Computed values

formula; symmetry; case; theory; remark; result
InGaZnO₄ in the amorphous state; -; "O atom (bonded to 2 In and 1 Ga; 3.68 Å from the defect) at an O vacancy holding two H (charge +2; as one H on metal and a hydroxyl; the missing O was bonded to 2 In, 1 Ga and 1 Zn; nearest metals Ga at 2.0 Å, In at 2.2 Å, Zn at 2.5 Å, In at 2.5 Å and Zn at 3.2 Å)"; r²SCAN; "such values missed their lab check; a learned potential made the glass"; "NQCC C_Q for ¹⁷O 4.60 MHz; EFG asymmetry parameter η 0.49"
alpha-quartz SiO2; P3221; As on Si's site next to N on O's site, charge +1, spin 1/2, about C1 symmetry, nucleus: O with 1 Si at 1.67 Å and 1 As at 1.68 Å, 2.78 Å from the atom with the most spin; r²SCAN on HSE06 geometries; in a test radical the isotropic part was over 25% off the all-electron value; "¹⁷O isotropic hyperfine coupling constant -1.93 MHz; ¹⁷O anisotropic HFCC A_aniso (A∥ = A_iso + 2A_aniso) -4.61 MHz"